Calculated properties

Ba5 O18 Pb1 Sr2 Ta4 in P-6; DFT (r2SCAN) (remark: doubtful: the cell and its end members may not have kept one structure); mixing enthalpy with respect to P63/m Ba₃SrTa₂O₉ and P63/m Pb₃SrTa₂O₉ 8.934 meV per atom